We ran r2SCAN with HSE06 band edges on Cr_Si in silicon carbodiimide nitride (Si₂CN₄) [Aea2] (remark: a charge may not be stable; the carriers may be the host's own; this method missed its lab check) and found that its maximum stable charge state is 2 e.
We ran r2SCAN+rVV10 with HSE06 band edges on Re_Cd in hexagonal cadmium(II) sulfide and found that its maximum stable charge state is 3 e and its lowest stable charge state is 0.00 e.
We ran DD-RSH-CAM on Li_Hf in 1T-hafnium disulphide (remark: a charge may not be stable; a further charge may be stable) and found that its maximum stable charge state is 2 e.
We ran DD-RSH-CAM on Crᵢ in BiSbTe₃ [P2/m] (chemically ordered alloy) (remark: a lower state may be missing; a charge may not be stable; a further charge may be stable; this method missed its lab check) and found that its maximum stable charge state is 2 e.